First-principles data

Crystal  Symmetry  Functional  Density [g/cm³]  Energy above competing phases [meV/atom]  Cohesive energy [eV/atom]  States at Fermi level [per eV per atom]
Ag$_8$Sn$_3$  C2/m, no. 12  r2SCAN meta-GGA  9.62  54  2.92  0.32